Simulation summary

| Crystal | System | Method | Remark | Result |
|---|---|---|---|---|
| unsupported 6-cation-layer (001) slab cleaved from ferroelectric o-HfO2 (Pca21) | polar axis c, with 1 × (3 O replaced by 2 N) on each face per 26 Å² cell, faces named by its polarization as cut | HSE06 on r²SCAN+rVV10 geometries | not checked against measurements; the film left that phase as it relaxed, and what it became depends on the search | area-normalized excess energy ΔE/2A (average of both faces, relative to the crystal and free NH3 and H2O at 0 K) 4.592 J/m²; excess energy over the bulk monoclinic (P21/c) polymorph and free NH3 and H2O molecules at 0 K 1324.1 meV per cation; electron potential energy in vacuum outside the positive polar surface minus that outside the negative one 1.44 eV |
| a free-standing (101) film of 12 cation layers cut from non-polar orthorhombic (Pbcn) ZrO2 | indexed on a 5.0 × 5.6 × 5.2 Å cell, bare | PBEsol on r²SCAN+rVV10 geometries | not checked against measurements; the Pbcn crystal isn't quite a minimum; the film left that phase as it relaxed, and what it became depends on the search | surface excess energy per unit area relative to the parent crystal, averaged over both sides 0.897 J/m²; ΔE vs. bulk monoclinic (P21/c) 348.8 meV per cation; magnitude of the vacuum-level step across the film 0.00 eV |
| unsupported 8-cation-layer (011) slab cleaved from ferroelectric o-Hf0.5Zr0.5O2 (Pca21) | polar axis c, Hf and Zr in alternate planes, at -1.5% biaxial strain, bare, faces named by its polarization as cut | r²SCAN on r²SCAN+rVV10 geometries | not checked against measurements; the film left that phase as it relaxed, and what it became depends on the search | surface excess energy per unit area, averaged over both sides and referenced to the equally strained crystal 1.354 J/m²; E_rel (ref. bulk m-phase, P21/c, at zero strain) 463.1 meV per cation; electron potential energy in vacuum outside the positive polar surface minus that outside the negative one 0.00 eV |
| 2-cation-layer free-standing (0001) slab of hexagonal wurtzite GaN (P63mc) | bare, faces named by its polarization as cut | PBEsol on r²SCAN+rVV10 geometries | not checked against measurements; the film left that phase as it relaxed, and what it became depends on the search | surface excess energy per unit area relative to the parent crystal, averaged over both sides 1.278 J/m²; total energy with respect to the bulk wurtzite structure (space group P63mc) 700.7 meV per cation; electron potential energy in vacuum outside the positive polar surface minus that outside the negative one 0.00 eV |